{"compound": "NbMo2SiC4", "space_group": "P3m1, no. 156", "system": "P3m1 chemical order, 40% hetero-pairs", "method": "DFT-HSE06", "calculated VBM–CBM gap [eV]": 0.0}
{"compound": "ZrTaSTe3", "space_group": "P3m1, no. 156", "system": "+1.5% (0001) biaxial strain", "method": "rVV10", "calculated VBM–CBM gap [eV]": 0.0}
{"compound": "MnFe2In3", "space_group": "Cmmm", "method": "DFT-r2SCAN", "calculated VBM–CBM gap [eV]": 0.0}
{"compound": "PdAuGa2", "space_group": "P4/mmm", "method": "HSE03", "calculated VBM–CBM gap [eV]": 0.0}